Calculated properties

## single Co adatom on one layer of pseudomorphic Cu on Ru(0001)
DFT-PBEsol results
remark: the same calculation in r2SCAN+rVV10 missed its lab check on metal adatoms; the added element's arrangement is assumed
adatom adsorption energy E_ads (gas-phase atom as zero, negative if bound): -3.503 eV

## amorphous form of InGaZnO4, O atom (bonded to 1 In, 2 Ga and 1 Zn; to 1 In and 2 Ga without the defect; 3.10 Å from the defect) at an O vacancy holding one H (charge -1; as H on metal; the missing O was bonded to 1 In and 2 Ga; nearest metals Ga at 1.5 Å, Zn at 1.6 Å, Zn at 2.3 Å, Ga at 2.5 Å and Ga at 3.0 Å)
HSE06 on r2SCAN geometries results
remark: such values missed their lab check; a learned potential made the glass; metals trap two of the electrons, and in HSE06 such forms are almost never as stable as charge +1
¹⁷O quadrupole coupling C_Q (eQV_zz/h): 3.47 MHz

## amorphous SiO2 with 4.1 OH per nm², reaction O-H* + BCl3 → O-BCl2* + HCl, 1.45 nm² cell
optB88-vdW//r2SCAN+rVV10 results
remark: r2SCAN+rVV10 missed its lab check on barriers; one patch of a glass that a learned potential made; the slab has a lower form
energy barrier with respect to the adsorbed state: 0.29 eV
ΔETS (vs. separated reactants): -0.49 eV

## SiH4 adsorbed on Si-terminated CoSi2(111)
optB88-vdW//rev-vdW-DF2 results
remark: the same calculation in rev-vdW-DF2 missed its lab check on binding energies; an adsorbed state has a lower form, perhaps behind a barrier
harmonic Gibbs free energy of adsorption at 10 Pa and 200 °C: 0.67 eV
harmonic Gibbs free energy of adsorption at 10 Pa and 300 °C: 0.85 eV
harmonic Gibbs free energy of adsorption at 10 Pa and 400 °C: 1.02 eV